When a neutral Hf antisite on the Fe site in C15 HfFe₂ (hafnium-rich, 24 atoms/cell) is calculated with DFT (r2SCAN) (remark: doubtful: it includes the strain energy of another functional's geometry), the formation energy is 1.3 eV. When the tetragonal WGe₂ (100) surface in I4/mmm (film 11.6 angstroms in thickness) is calculated with DFT (r2SCAN), the work function is 4.9 eV. We ran DFT (PBEsol) on a free-standing 2D crystal of Pb₄Te₃Se and found that its electron affinity is 3.6 eV. We ran DFT (PBE) on monoclinic GaAl₃O₆ in Cm and found that its formation energy is -2.7 eV per atom. When MgCdAl4O8 in F-43m is calculated with MACE-MPA-0+D3(BJ) (machine-learned potential), the bulk modulus is 187 GPa. When a Hg atom occupying an Al lattice site (site 1 of 2) in trigonal InGa₃Al₂Sb₆ in P3m1 (doped with 25% mercury) is calculated with DFT (r2SCAN), the lattice constant a is 4.378 Å, the lattice constant c is 21.98 Å, the mean distance from the doped site to its 4 nearest neighbours is 2.789 Å and the change in volume per atom is 0.967 %. We ran DFT (PBE) on L12 AgAu₃ and found that its formation energy is -0.1 eV per atom. We ran DFT (PBE) on AgCuZn3 in P3m1 and found that its volume is 16 Å³ per atom. When orthorhombic Au₂AgSn in Cmcm is calculated with DFT-LDA (remark: doubtful: it includes the strain energy of another functional's geometry), the formation energy is -0.1 eV per atom. When the trigonal MgZn₂Se₃ (11-20) surface in P3m1 (film 6.1 angstroms in thickness) is calculated with DFT-LDA, the theoretical smallest direct gap is 2.062 eV. When a neutral Sc vacancy defect (site 3 of 3) in trigonal Sc₂AlN₃ in P-3m1 (48-atom supercell) is calculated with DFT (r2SCAN) (remark: doubtful: the moment doesn't fit the electron count, so bands are partly filled on this k-mesh), the net spin moment of the cell is 2.05 μB and the largest spin moment on one atom is 0.210 μB. We ran DFT (PBE) on Li8S3O in Pm-3m and found that its lattice constant a is 5.454 Å. We ran r2SCAN+rVV10 on Li5Sn2 in R-3m and found that its density of states within about 0.4 eV of the Fermi level is 0.153 states/eV per atom. We ran MS2 on ZrGeS3Se in P3m1 and found that its density of states within about 0.4 eV of the Fermi level is 0.091 states/eV per atom. When an Al atom occupying a Co lattice site (6-fold site) in cubic Hf₄Co₇Ge₆ in Im-3m (1 of 14 replaced) is calculated with SevenNet-0 (machine-learned potential), the substitution energy is 0.0 eV. When the (100) surface of TiW2 in Fmmm (4.7 Å film) is calculated with DFT (r2SCAN) (remark: doubtful), the density of states within about 0.2 eV of the Fermi level is 0.865 states/eV per atom. We ran hybrid DFT (HSE06) on the (100) surface of Cd3SeTe2 in I-4m2 (9.0 Å film) and found that its ionization energy is 5.8 eV. We ran rev-vdW-DF2 on a free-standing 2D crystal of hexagonal BAs in P6₃/mmc (layer count 4) and found that its mean distance to the nearest neighbour is 1.956 Å and its mean spacing of the layers is 3.677 Å. When PtCu4 in Immm is calculated with MACE-MPA-0 (machine-learned potential), the formation energy is -0.1 eV per atom. When a P atom occupying a Te lattice site in triclinic Te₂Se in P1 (1 of 18 replaced) is calculated with DFT (PBE), the lattice constant a is 4.533 Å, the lattice constant b is 4.344 Å, the lattice constant c is 5.609 Å, the mean distance from the doped site to its 2 nearest neighbours is 2.462 Å and the change in volume per atom is -2.466 %. We ran SevenNet-0+D3(BJ) (machine-learned potential) on Ba3In2O6 in I4/mmm and found that its formation energy is -2.3 eV per atom. As measured, GaN (P63mc) has an ionisation energy of 7.5 eV (p-type; sum of electron affinity and band gap). When the wurtzite GaN (10-10) surface in P6₃mc (film 8.4 angstroms in thickness) is calculated with HSE06@PBE, the ionization energy is 6.5 eV. We ran r2SCAN+rVV10 on the monoclinic AuIn₄ (100) surface in C2/m (film 9.2 angstroms in thickness) (remark: doubtful: it includes the strain energy of another functional's geometry) and found that its surface energy is 0.6 J/m². We ran DFT (PBEsol) on the orthorhombic HfW₂TiO₈ (010) surface in Cmmm (film 6.9 angstroms in thickness) and found that its mean distance to the nearest neighbour is 1.937 Å, its distance between the film's outermost nuclei is 6.872 Å and its shortest distance between two atoms is 1.834 Å.